Simulation summary

Calculations on [Pt(C₂H₈N₂)₂]²⁺ dissolved in water (square planar, singlet, ligand bound by 4 amine N; ligand, in any protonation state: ethylenediamine) with ωB97M-V/SMD//B3LYP-D4 with no outer waters yield a partial charge on Pt from IAO population analysis of 0.72 e, a mean intrinsic atomic orbital charge per ethylenediamine ligand of 0.64 e and a q_IAO(most positive H) of 0.351 e.